When GaAs with Be impurities at 10^18.1 cm⁻³, grown at 675 °C under conditions corresponding to 0.8 on a scale from anion-poor (0) to anion-rich (1) is calculated with VASP (PBEsol), the log10 of the holes per cm³ is 18.08, the acceptor level is 0.0202 eV and the supersaturation is -0.948 eV.